crystal	space group	theory	result
K₁₆Na₁₆SiO₃(TeO₃)₁₅	P3	DFT (r2SCAN)	D_calc 3.55 g/cm3; energy relative to competing phases 59 meV atom⁻¹; atomisation energy per atom 3.78 eV atom⁻¹
NaSn2P2	R-3m	vdW-DF3-opt2	D_calc 4.46 g/cm3; energy relative to competing phases -22 meV atom⁻¹; DOS at E_F 0.29 per eV per atom